Calculated properties

With r2SCAN+rVV10, we obtain for CsCrSnS4 (Pm) a quadrupole coupling size (Cr) of 1.96 MHz, a highest NQR line (Cr) of 1.00 MHz, a field gradient Vzz (Sn) of -3.18 ×10²¹ V/m² and a field gradient's asymmetry (Sn) of 0.33.

Calculations on Ca2Au3In4Si2 (Cmmm) with r2SCAN meta-GGA yield an interband ε2 (3 eV) of 14 and an interband ε2 (5 eV) of 4.4.

Calculations on CsBa2Mn2F11 (I4/mmm) with HSE06 hybrid DFT yield a computed least direct gap of 3.80 eV.

With r2SCAN+U+rVV10, we obtain for V2OF7 (Pc) a magnetic moment of 0.1 μB/atom.

Calculations on La2AgAu4Si3 (P-4m2) with r2SCAN meta-GGA yield a field gradient Vzz (La) of 3.55 ×10²¹ V/m², a field gradient's asymmetry (La) of 0.11, a quadrupole coupling size (La) of 17.7 MHz, a highest NQR line (La) of 3.78 MHz, a field gradient Vzz (Ag) of 6.80 ×10²¹ V/m² and a field gradient's asymmetry (Ag) of 0.00.

With r2SCAN meta-GGA, we obtain for TaMo5 (Cmmm) a permittivity at 633 nm (ε1) of 0.37 and a permittivity at 633 nm (ε2) of 27.

With r2SCAN meta-GGA, we obtain for Ba3Sc2WO9 (P-3m1) a bulk modulus of 143 GPa.

With r2SCAN+rVV10, we obtain for Ba6Rh2AsBr3 (C2/m) a hole mass (at 4° from a) of 2.0 m_e, a hole mass (along b) of 2.4 m_e and a hole mass (at 4° from the normal to the ab plane) of 21 m_e.